Simulation summary

Q: What does WC give for an ultrathin sheet of AsI₃?
A: The conduction band minimum below the vacuum level is 3.89 eV.

Task: estimate the PET-MAD-S 1.6 (machine-learned potential) result for rhombohedral Hg₅Se₂Te₃ (R3m, #160) (remark: without LO-TO splitting).
Answer: maximum zone-center phonon frequency (no LO-TO splitting) 168 cm^-1